First-principles data

Cs2CuAuI6 (I4/mmm) / r2SCAN+rVV10 shifted to the HSE06 gap / real part of the complex refractive index at 589 nm 1.81
C<sub>13</sub>H<sub>3</sub>BBr<sub>6</sub>F<sub>2</sub>N<sub>2</sub>S (P-1) / r2SCAN+rVV10 shifted to the HSE06 gap / real part of the complex refractive index at 589 nm 3.21
Cr<sub>2</sub>YCaO<sub>8</sub> (F222) / r2SCAN+U shifted to the HSE06 gap / real part of the complex refractive index at 589 nm 0.92
PbAg<sub>2</sub>LiF<sub>8</sub> (P1) / r2SCAN shifted to the HSE06 gap / n (λ = 589 nm, E at 14° to c) 1.18 / real part of the refractive index at 589 nm with the electric field 33° off the b axis 1.48 / refractive index at 589 nm for light polarized at 22° to a 1.70
Au2F5 (C2/c) / r2SCAN shifted to the HSE06 gap / real part of the complex refractive index at 589 nm 1.50
TiF<sub>2</sub> (Pc) / r2SCAN+U+rVV10 shifted to the HSE06 gap / refractive index along a* (λ = 589 nm) 1.60 / RI at 589 nm (along c) 3.68 / refractive index n<sub>b</sub> at 589 nm 3.35
Pu<sub>2</sub>NpRb<sub>3</sub>S<sub>6</sub> (C2/m) / r2SCAN+rVV10 shifted to the HSE06 gap / refractive index at 589 nm for light polarized at 3° to a 3.19 / refractive index n<sub>b</sub> at 589 nm 3.70
IrMg<sub>2</sub>CuO<sub>6</sub> (P1) / r2SCAN shifted to the HSE06 gap / real part of the complex refractive index at 589 nm 3.64